Within SCAN, a (11-20) film of CdZnS2 (about 8 Å thick (on the ordered crystal's own axes)) is found to have an electron affinity of 3.79 eV. Within PBE+D3(BJ), an ultrathin sheet of In2SeS [P6_3mc] (2-layer-thick film) is found to have a cleaving energy of 0.30 J/m^2. Within PBEsol, an ultrathin sheet of Zr4S4TeSe3 (remark: doubtful) is found to have a valence band maximum below the vacuum level of 5.48 eV. Within r²SCAN+D3(BJ), Te substituting for Br (site 3 of 3) in NbBr4 [C2/m] (12.5% Te) is found to have a lattice constant b of 7.405 Å, a unit-cell parameter c of 8.674 Å, an avg. dopant–NN distance (2 neighbors) of 2.668 Å and a volumetric strain based on volume per atom of 3.243 %. the Pt3Se4Te2 (100) surface [C2/m] (film thickness 10.1 Å) was studied in PBEsol, where its electronic density of states near the Fermi level (within about 0.2 eV) equals 0.500 states/eV per atom. Within LDA, the cuprite-type Ag2O (111) surface (film thickness 5.4 Å) is found to have a valence band maximum below the vacuum level of 5.65 eV. A sheet of CdI2-type MgBr2 [P-3m1] (3 layers) was studied in PBE, where its electron affinity equals 2.68 eV. Within PBEsol, the Al2CaSi2 (11-20) surface [P-3m1] (film thickness 8.3 Å) is found to have a valence band maximum below the vacuum level of 3.92 eV. CdMgSeS [Cm] was studied in PET-OMAD-S (machine-learned potential), where its K0 equals 52 GPa. In substituting for Si in willemite-II Si3N4 [I-43d] (1 in 12) was studied in PBE, where its lattice parameter a equals 6.591 Å, its avg. dopant–NN distance (4 neighbors) equals 2.083 Å and its volumetric strain based on volume per atom equals 4.796 %. the Mo4Ta (110) surface [I4/m] (film thickness 9.9 Å) was studied in rev-vdW-DF2 (remark: doubtful: it includes the strain energy of another functional's geometry), where its surface formation energy equals 3.44 J/m^2. Ga substituting for Sn (Ga_Sn) in SnSi3 [P-4m2] (substituted fraction x = 1/8) was studied in r2SCAN, where its computed widest DOS gap near the Fermi level EF equals 0.330 eV and its computed energy gap between occupied and unoccupied states equals 0.000 eV. Sn2TeSe3 [C2/m] was studied in r²SCAN+D3(BJ) (remark: doubtful: it includes the strain energy of another functional's geometry), where its formation energy equals -0.35 eV per atom. Within PBE, the (110) surface of AlSb [F-43m] (13.2 Å film) is found to have an electron affinity of 4.13 eV. In experiments on it, the electron affinity is 3.65 eV (single crystal, (110) face, photoelectric threshold minus gap). Within MACE-MPA-0 (machine-learned potential), NiPdGe2 [Pmc2_1] is found to have a volume of 15.1 Å³ per atom. An ultrathin sheet of NbTaS2Se2 [Cm] (2-layer-thick film) was studied in rev-vdW-DF2, where its electronic density of states near the Fermi level (within about 0.2 eV) equals 0.701 states/eV per atom.